LaTe₂ (lanthanum ditelluride) (space group P4/nmm, No. 129) was studied in DFT-LDA (remark: doubtful: it includes the strain energy of another functional's geometry), where its heat of formation equals -1.43 eV atom⁻¹.

AgPd₂AuGe₂ (space group P3m1, No. 156) was studied in MACE-MPA-0 (machine-learned potential), where its minimum optical phonon frequency ω_min at the Γ point (imaginary modes negative) equals 51.06 cm⁻¹.